{"compound": "Na6NiBr6Cl2", "space_group": "Fm-3m", "method": "HSE06", "maximum magnitude of the atomic-sphere moment μ(Ni) [Bohr magnetons]": 1.67}